{"formula": "matlockite-type BaClF", "sg": "P4/nmm", "case": "electrons", "xc": "r²SCAN+SOC", "highest power factor over relaxation time (300 K) [×10¹⁰ W/(m K² s)]": 3.4, "highest power factor over relaxation time (600 K) [×10¹⁰ W/(m K² s)]": 9.4, "highest power factor over relaxation time (900 K) [×10¹⁰ W/(m K² s)]": 17}
{"formula": "AgGeInSe4", "sg": "I-4, tetragonal", "case": "conduction electrons", "xc": "r²SCAN+SOC", "highest power factor over relaxation time (300 K) [×10¹⁰ W/(m K² s)]": 2.1, "highest power factor over relaxation time (600 K) [×10¹⁰ W/(m K² s)]": 9.2, "highest power factor over relaxation time (900 K) [×10¹⁰ W/(m K² s)]": 18}
{"formula": "Cd2Se3TeZn2", "sg": "C2, monoclinic", "case": "conduction electrons", "xc": "r²SCAN+SOC", "highest power factor over relaxation time (300 K) [×10¹⁰ W/(m K² s)]": 1.3, "highest power factor over relaxation time (600 K) [×10¹⁰ W/(m K² s)]": 3.5, "highest power factor over relaxation time (900 K) [×10¹⁰ W/(m K² s)]": 6.3}
{"formula": "HgRb2SnTe4", "sg": "I-42m, tetragonal", "case": "holes in the valence band", "xc": "r²SCAN+SOC", "remark": "The undoped crystal's own electrons and holes change the coefficient by 10 μV/K or more up to 10¹⁸ per cm³ at 600 K and up to 10¹⁹ at 900 K, and the second set's often at heavier doping and lower temperature too. Those values, of which some even have their sign reversed, hang on the gap, and on giving electrons and holes the same relaxation time. r2SCAN usually makes a gap too narrow. HSE06 gives these bands a gap of 1.00 eV", "highest power factor over relaxation time (300 K) [×10¹⁰ W/(m K² s)]": 7.4, "highest power factor over relaxation time (600 K) [×10¹⁰ W/(m K² s)]": 19, "highest power factor over relaxation time (900 K) [×10¹⁰ W/(m K² s)]": 27}